DFT results

Compound, System, Method, Remark, Result
"amorphous MoO3 with 4.1 OH per nm² (a model of molybdenum's native oxide), carrying the product of O-H* + Ru(C6H6)(chd) → O-Ru(C6H6)(chd·H)*", "reaction Ru(C6H6)(chd·H)* + H2 → Ru(chd·H)(H2)* + C6H6, lateral cell area: 1.46 nm²", r2SCAN+rVV10, not checked against measurements; one patch of a glass that a learned potential made; the precursor's own reaction is doubtful, reaction energy (from the separated reactants to the separated products) 0.86 eV
bare Ru(0001), "reaction Hf(MeCp)2Me2 → C14H19Hf* + H* (by C-H scission; Hf(MeCp)2Me2 = dimethylbis(methylcyclopentadienyl)hafnium), 1.57 nm² cell, gas at 10 Pa", transition-state theory on optB88-vdW//r2SCAN+rVV10, r2SCAN+rVV10 missed its lab check on sticking probabilities; a higher saddle may lie on the way; a lower path may exist; with estimated vibrations, log10 of the reverse rate constant in s⁻¹ (250 °C) 7.9; log10 of the reaction probability per collision (250 °C) 0.0